When Zn_Al point defect close to the interface of amorphous Al2O3 on amorphous InGa3Zn2O8 (at a depth of 5.2 Å in amorphous Al2O3 from interface 1, 6-fold coordinated by O) is calculated with TASK (remark: one site in one model; shallow levels aren't counted), the thermodynamically stable charge state with EF at the valence band maximum of amorphous InGa3Zn2O8 is 0.00 e and the stable charge state with the Fermi level at the conduction band minimum of a-InGa3Zn2O8 is -1 e.